Simulation summary

The vacancy–Te complex (V$_\text{As}$–Te$_\text{As}$) in CuAu-type GaInAs$_2$ (an ordered alloy) was studied in HSE, where its total spin moment for q = +2 equals 0 μB and its total spin moment for q = 0 equals 0 μB. Within RPA+ on HSE06's orbitals, diffusion of interstitial Ni in α-quartz GeO$_2$ (+1 charge state, unpaired electrons: 1) (remark: this method missed its lab check) is found to have a barrier height for migration in the [0 0 1] direction of 0.24 eV.